| Crystal | Symmetry | Case | Theory | Remark | Result |
|---|---|---|---|---|---|
| 4H-SiC | - | Sc–H defect pair (Sc_Si–H_i), at the k site of the Si sublattice, magnetization 1 μB (charge state -1) and 0 μB (charge state -2), metastable geometry in charge state -1 | HISS | one charge is never the lowest (negative U); such barriers missed their lab check, and real ones can be far lower | classical capture barrier from the configuration-coordinate curves (electron capture at charge -1) 0.12 eV |
| alpha-Al2O3 | - | Mn replacing Al (MnAl), spin-polarized, total moment 3 μB at charge state +1 and 4 μB at charge state 0 | DD-r2SCAN | such barriers missed their lab check, and real ones can be far lower | classical capture barrier from the configuration-coordinate curves (hole capture at charge 0) 0.71 eV; Marcus capture barrier (hole capture at charge 0) 0.46 eV |
| GaP | - | Nb replacing Ga (NbGa), spin-polarized, total moment 1 μB at charge state +1 and 2 μB at charge state 0 | DD-r2SCAN | such barriers missed their lab check, and real ones can be far lower | classical capture barrier from the configuration-coordinate curves (hole capture at charge 0) 0.33 eV; Marcus capture barrier (hole capture at charge 0) 0.30 eV |
| bixbyite In2O3 | Ia-3, cubic | vacancy–vacancy defect pair (VIn–VO), In site type: 6 × O at mean 2.19 Å, spin polarization 1 μB at q = 0 and 0 μB at q = -1 | r2SCAN meta-GGA | one charge is never the lowest (negative U); such barriers missed their lab check, and real ones can be far lower | classical capture barrier from the configuration-coordinate curves (electron capture at charge 0) 0.00 eV; Marcus capture barrier (electron capture at charge 0) 0.02 eV |
| Ge | - | Si–vacancy defect pair (SiGe–VGe), spin-polarized, total moment 2 μB at charge state -2 and 1 μB at charge state -3 | HSE06 hybrid DFT | the spin is unsure; the pair isn't bound at some charges; depends on the cell's size; from an extrapolated curve; such barriers missed their lab check, and real ones can be far lower | classical capture barrier from the configuration-coordinate curves (electron capture at charge -2) 0.11 eV |
| A-La2O3 | - | N replacing O (NO), spin-polarized, total moment 1 μB at charge state +2 and 0 μB at charge state +1 | r2SCAN meta-GGA | one charge is never the lowest (negative U); such barriers missed their lab check, and real ones can be far lower | classical capture barrier from the configuration-coordinate curves (electron capture at charge +2) 0.86 eV; Marcus capture barrier (electron capture at charge +2) 0.66 eV |
| wurtzite AlN | P63mc | O on N's site, net spin 0 μB at charge +1 and 1 μB at charge 0 | r2SCAN meta-GGA | one charge is never the lowest (negative U); such barriers missed their lab check, and real ones can be far lower | classical capture barrier from the configuration-coordinate curves (hole capture at charge 0) 1.82 eV |
| InGaZnO4 | P2/m, monoclinic | Ga–O defect pair (Ga_Zn–O_i), cation-ordered structure, total magnetic moment 0 μB for q = +1 and 1 μB for q = 0, metastable configuration at q = +1 | HSE06 hybrid DFT | a lower electronic state was found; one charge is never the lowest (negative U); the pair isn't bound at some charges; one vibration describes it poorly; such barriers missed their lab check, and real ones can be far lower | classical capture barrier from the configuration-coordinate curves (hole capture at charge 0) 0.12 eV |
| rutile SnO2 | - | S replacing O (SO), total spin moment of 0 μB in the +6 charge state and 1 μB in the +5 charge state, with a metastable structure in the +5 charge state | r2SCAN meta-GGA | it has rearranged away from the named sites; one charge is never the lowest (negative U); the same atoms are lower as another defect; an unsure charge correction; the carrier changes its orbital on the way; from an extrapolated curve; such barriers missed their lab check, and real ones can be far lower | classical capture barrier from the configuration-coordinate curves (electron capture at charge +6) 0.12 eV; Marcus capture barrier (electron capture at charge +6) 0.10 eV; Marcus capture barrier (hole capture at charge +5) 0.22 eV |
| ordered Hf0.5Zr0.5O2 | Pc, monoclinic | Ga–vacancy defect pair (GaHf–VO), at an O site coordinated by 2 Hf and 1 Zr (mean distance 2.11 Å), magnetic moment 1 μB in charge state 0 and 0 μB in charge state -1 | DD-r2SCAN | one charge is never the lowest (negative U); one vibration describes it poorly; such barriers missed their lab check, and real ones can be far lower | classical capture barrier from the configuration-coordinate curves (electron capture at charge 0) 0.35 eV; Marcus capture barrier (electron capture at charge 0) 0.10 eV |
| monoclinic ZrO2 | P2_1/c, monoclinic | Cd replacing Zr (CdZr), spin-polarized, total moment 1 μB at charge state +1 and 0 μB at charge state 0 | DD-r2SCAN | the same atoms are lower as another defect; the carrier changes its orbital on the way; the host also self-traps holes; from an extrapolated curve; such barriers missed their lab check, and real ones can be far lower | classical capture barrier from the configuration-coordinate curves (hole capture at charge 0) 0.00 eV |
| beta-Si3N4 | P63/m | C on Si's site next to a vacancy of N, on the N site with 3 Si neighbours at a mean 1.73 Å, net spin 1 μB at charge 0 and 0 μB at charge -1, in a metastable form at charge -1 | HSE06 hybrid DFT | such barriers missed their lab check, and real ones can be far lower | classical capture barrier from the configuration-coordinate curves (electron capture at charge 0) 0.19 eV; Marcus capture barrier (electron capture at charge 0) 0.01 eV; Marcus capture barrier (hole capture at charge -1) 1.12 eV |
| zinc-blende CdTe | F-43m | Os on Cd's site, net spin 2 μB at charge 0 and 3 μB at charge -1 | HSE06 hybrid DFT | the spin is unsure; a lower electronic state was found; such barriers missed their lab check, and real ones can be far lower | classical capture barrier from the configuration-coordinate curves (electron capture at charge 0) 0.00 eV; Marcus capture barrier (electron capture at charge 0) 0.00 eV; Marcus capture barrier (hole capture at charge -1) 1.49 eV |
| wurtzite ZnO | P63mc | Cu on Zn's site next to interstitial H, net spin 1 μB at charge +1 and 0 μB at charge 0 | DD-r2SCAN | such barriers missed their lab check, and real ones can be far lower | classical capture barrier from the configuration-coordinate curves (electron capture at charge +1) 0.01 eV; Marcus capture barrier (electron capture at charge +1) 0.00 eV; classical capture barrier from the configuration-coordinate curves (hole capture at charge 0) 0.42 eV; Marcus capture barrier (hole capture at charge 0) 0.45 eV |
| zinc-blende InP | F-43m | interstitial In, net spin 0 μB at charge +3 and 1 μB at charge +2 | HISS | such barriers missed their lab check, and real ones can be far lower | classical capture barrier from the configuration-coordinate curves (electron capture at charge +3) 1.06 eV; Marcus capture barrier (electron capture at charge +3) 0.60 eV; classical capture barrier from the configuration-coordinate curves (hole capture at charge +2) 0.43 eV; Marcus capture barrier (hole capture at charge +2) 0.49 eV |
| GaAs | - | interstitial N atom (N_i), total spin moment of 0 μB in the +1 charge state and 1 μB in the 0 charge state, with a metastable structure in the +1 charge state | HSE06 hybrid DFT | such barriers missed their lab check, and real ones can be far lower | classical capture barrier from the configuration-coordinate curves (electron capture at charge +1) 2.37 eV; classical capture barrier from the configuration-coordinate curves (hole capture at charge 0) 0.02 eV; Marcus capture barrier (hole capture at charge 0) 0.02 eV |